Simulation summary

Q: What does r2SCAN, for one domain at 0 K give for KNa2AlF6 (R3)?
A: The magnitude of the longitudinal piezoelectric coefficient d_33 along c is 0.6 pC/N.

Task: estimate the r2SCAN, for one domain at 0 K result for CuMg2AlS4 (Pmn21).
Answer: magnitude of the longitudinal piezoelectric coefficient d_33 along c 5.8 pC/N

Task: estimate the r2SCAN, for one domain at 0 K result for BN (P-6m2).
Answer: magnitude of the longitudinal piezoelectric coefficient d_33 along c 0.0 pC/N

Q: What does r2SCAN, for one domain at 0 K give for alpha-BeO?
A: The magnitude of the longitudinal piezoelectric coefficient d_33 along c is 0.6 pC/N.